Calculated properties

We ran LAK on r²SCAN geometries on an O atom (bonded to 3 In and 1 Zn; 3.68 Å from the defect) at interstitial H (charge -1; as a hydroxyl; nearest metals Ga at 2.3 Å, Zn at 2.5 Å, Zn at 2.6 Å, In at 3.0 Å and Zn at 3.1 Å) in amorphous InGaZnO₄ quenched at 3 K/ps (remark: such values missed their lab check; a learned potential made the glass; it may ionize in a larger cell; metals trap two of the electrons, and in HSE06 such forms are almost never as stable as charge +1) and found that its ¹⁷O NMR quadrupolar coupling parameter C_Q is -1.81 MHz.